{"compound": "Cl2 Cs2 F4 Tc1", "space_group": "C2/m, #12", "method": "r2SCAN+rVV10", "field gradient Vzz (Cs) [×10²¹ V/m²]": -6.58, "field gradient's asymmetry (Cs)": 0.75, "quadrupole coupling size (Cs) [MHz]": 0.546, "highest NQR line (Cs) [MHz]": 0.110, "field gradient Vzz (Tc) [×10²¹ V/m²]": 7.14, "field gradient's asymmetry (Tc)": 0.33}
{"compound": "Cu2 Ru1 Zn5", "space_group": "I4/mmm, #139", "method": "r2SCAN", "bulk modulus [GPa]": 146}